DFT results

Formula, Space group, Functional, Result
KLiInBr3, P21/m, r2SCAN+rVV10 shifted to the HSE06 gap, "589 nm refractive index along an indicatrix axis inclined at 24° to a 1.88; index of refraction along b at a wavelength of 589 nm 1.91; refractive index (589 nm, 25° from c) 1.93"
RbMg4Bi2As, "P4/mmm, no. 123", r2SCAN shifted to the HSE06 gap with spin–orbit coupling, ordinary refractive index at 589 nm 3.56; index of refraction along c at a wavelength of 589 nm 3.54
CePaAsN2, "I4mm, no. 107", r2SCAN shifted to the HSE06 gap, ordinary refractive index at 589 nm 3.57; index of refraction along c at a wavelength of 589 nm 3.23
Ba5SnBi2, "Pnma, no. 62", r2SCAN shifted to the HSE06 gap with spin–orbit coupling, refractive index n_a at 589 nm 3.28; index of refraction along b at a wavelength of 589 nm 2.84; index of refraction along c at a wavelength of 589 nm 3.16